Formula, Space group, Case, Theory, Result
WMo3O8, Cmmm, on the lattice of WRu3O8, PBE, average nearest-neighbor distance ⟨d_NN⟩ 1.943 Å; mean Mo-site bond distance (CN = 6) 2.005 Å
VSiC2, #156, -, PET-OMat-S (machine-learned potential), incompressibility 196 GPa
Na3Cl2Br, I4/mmm, -, PBEsol, calculated energy band gap 4.56 eV
Pb8S6SeTe, #166, uniaxially strained by -1.5% along [0001], SCAN, CBM effective mass 0.16 mₑ